{"compound": "N on Sb's site in free-standing monolayer antimonene (buckled honeycomb)", "method": "rev-vdW-DF2", "thermodynamically stable charge state with the Fermi level at mid-gap [e]": 0.00}